Simulation summary

BEEF-vdW (Quantum ESPRESSO, free layers: 2, k points: 12, layers: 4) gives atomic oxygen on the Ir monolayer supported on Pt(111) at a strain of -3% an adsorption energy of atomic oxygen at 1/4 monolayer coverage of -1.93 eV and an energy of adsorption of additional oxygen from 1/4 up to 1/2 monolayer coverage of -1.42 eV.
the mean of r2SCAN and BEEF-vdW predicts that oxygen adsorbed on a single atomic layer of palladium on platinum (111) after a dose of 10 langmuir of O2 at 450 kelvin (remark: a saddle wasn't confirmed) has a differential O adsorption energy at the final coverage of -1.26 eV and an average adsorption energy E_ads per oxygen adatom of -1.25 eV.
r2SCAN (our DFT code, free layers: 2, k points: 12, layers: 4) predicts that O on Re–Tc–Re(0001) under -2% strain has an adsorption energy of atomic oxygen at 1/4 monolayer coverage of -3.67 eV and a work function shift at 1/4 ML coverage of 0.16 eV.
HSE06 (VASP, on relaxed structures, arrangements: 3, mesh: 3) predicts that F hopping along Si⁰-Si³⁺-O at a Si(111)/SiO2 interface, model A (entry 45: Si-Si 2.36 Å, Si-O-Si 141°) with charge -1 has an energy after the jump minus energy before of -1.52 eV.